Simulation summary

La2Ni4Ga3Ge (P-4m2) by DFT-r2SCAN → interband ε2 at 0.5 eV 97, interband ε2 at 0.75 eV 59, interband ε2 at 1 eV 36, interband ε2 at 1.25 eV 22, interband ε2 at 1.5 eV 19, interband ε2 at 2 eV 15
CaPd2Al (P6_3/mmc) by DFT-r2SCAN → interband ε2 at 3 eV 6.1, interband ε2 at 5 eV 3.3
SrLa4Y3Te8 (R-3m) by r2SCAN+rVV10 → interband ε2 at 3 eV 1.8, interband ε2 at 5 eV 9.7
BaRhPdSb2 (P4/nmm) by DFT-r2SCAN → interband ε2 at 0.5 eV 58, interband ε2 at 0.75 eV 38, interband ε2 at 1 eV 29, interband ε2 at 1.25 eV 19, interband ε2 at 1.5 eV 12, interband ε2 at 2 eV 5.5